Simulation summary

titanium monosilicide (P4/mmm) by HSE06 (remark: doubtful: the cell is unstable against strain in DFT) => single-crystal elastic constant C11 289.3 GPa, single-crystal elastic constant C12 33.29 GPa, single-crystal elastic constant C13 97.84 GPa, single-crystal elastic constant C33 288.4 GPa, single-crystal elastic constant C44 79.59 GPa
Mo3Ru4Zn (R-3m) by PBEsol (remark: doubtful: the cell is unstable against strain in DFT) => single-crystal elastic constant C11 408.9 GPa, single-crystal elastic constant C12 264.8 GPa, single-crystal elastic constant C13 181.4 GPa, single-crystal elastic constant C33 454.0 GPa, single-crystal elastic constant C44 -73.01 GPa
K3TaSeTe3 (R3m) by PET-OMat-S (machine-learned potential) => single-crystal elastic constant C11 15.04 GPa, single-crystal elastic constant C12 9.23 GPa, single-crystal elastic constant C13 7.42 GPa, single-crystal elastic constant C33 23.30 GPa, single-crystal elastic constant C44 3.80 GPa
ZrScP4 (P6/mmm) by PET-OMAD-S (machine-learned potential) => single-crystal elastic constant C11 136.0 GPa, single-crystal elastic constant C12 144.1 GPa, single-crystal elastic constant C13 55.99 GPa, single-crystal elastic constant C33 193.2 GPa, single-crystal elastic constant C44 9.15 GPa
CrC (Fm-3m) by PBEsol => single-crystal elastic constant C11 575.8 GPa, single-crystal elastic constant C12 112.4 GPa, single-crystal elastic constant C44 98.52 GPa, Hill-averaged Poisson ratio 0.277, polycrystalline longitudinal elastic wave velocity v_l 8.377 km s⁻¹, polycrystalline transverse sound velocity 4.653 km s⁻¹
NaBrF6 (R-3m) by PBEsol (remark: doubtful: the cell is unstable against strain in DFT) => single-crystal elastic constant C11 0.10 GPa, single-crystal elastic constant C12 38.48 GPa, single-crystal elastic constant C13 18.45 GPa, single-crystal elastic constant C33 47.95 GPa, single-crystal elastic constant C44 6.20 GPa
NaAuS (P63/mmc) by r2SCAN (remark: doubtful: the cell is unstable against strain in DFT) => single-crystal elastic constant C11 -16.88 GPa, single-crystal elastic constant C12 226.0 GPa, single-crystal elastic constant C13 16.62 GPa, single-crystal elastic constant C33 40.67 GPa, single-crystal elastic constant C44 9.78 GPa
Ti3SiC4 (P-6m2) by GFN1-xTB (tight binding) => single-crystal elastic constant C11 71.14 GPa, single-crystal elastic constant C12 468.4 GPa, single-crystal elastic constant C13 89.99 GPa, single-crystal elastic constant C33 119.1 GPa, single-crystal elastic constant C44 -7.35 GPa